Simulation summary

## pristine TiN(100), reaction [C2H3O2]* + Mo(CO)6 → [C2H3O2]Mo(CO)5* + CO at a full inhibitor layer of acetic acid (bound by AcOH → C2H3O2* + ½ H2; 5.6 per nm²), A = 1.78 nm² per cell
r2SCAN+rVV10 results
remark: other bonds change too
d(Mo–O) of the reacting pair at the TS: 2.63 Å
d(Mo–C) of the reacting pair at the TS: 2.68 Å